bare Ru(0001) versus amorphous SiO2 with 4.1 OH per nm², initial uptake of tricarbonyl(trimethylenemethane)ruthenium after the inhibitor thiophene (100 Pa; a layer with a one-molecule gap in each cell wherever it stays), precursor at 10 Pa | transition-state theory on r2SCAN+rVV10 (no better than guessing on published processes) (remark: this method missed its lab check on sticking probabilities; first steps on ideal surfaces, not a film's selectivity; one patch of a glass that a learned potential made; the limits are for a further step that takes 1 s or no time; the reference surface relaxed to a lower form; the slab has a lower form; this approach missed its lab check on selectivity; uptake on Ru(0001) is rough) | lower bound on log10 of the ratio of uptake rates, Ru(0001) to SiO2, at 250 °C: 7.2 | lower bound on log10 of the ratio of uptake rates, Ru(0001) to SiO2, at 350 °C: 6.6 | upper limit of log10 of the uptake rate on Ru(0001) over that on SiO2 at 250 °C: 8.7 | upper limit of log10 of the uptake rate on Ru(0001) over that on SiO2 at 350 °C: 9.9